{"compound": "BaCaAgBi", "space_group": "#216", "method": "MACE-MPA-0 (machine-learned potential)", "longitudinal sound velocity v_l (polycrystalline) [km/s]": 2.469, "transverse wave speed c_T in a polycrystalline solid [km/s]": 1.253, "elastic-constant Debye temperature T_D [K]": 129.5}